At the RPBE level, Si diffusion along the bcc-W Σ13 (431)[-111] symmetrical tilt grain boundary (remark: the same calculation in r2SCAN missed its lab check) shows a migration barrier of the pair of substitutional Si and a vacancy on W sites (along [-111]) of 1.69 eV, a migration barrier of the pair of substitutional Si and a vacancy on W sites (along [2-57]) of 2.02 eV, a migration barrier of the Si interstitial or interstitialcy (along [-111]) of 0.81 eV and a migration barrier of the Si interstitial or interstitialcy (along [2-57]) of 3.31 eV.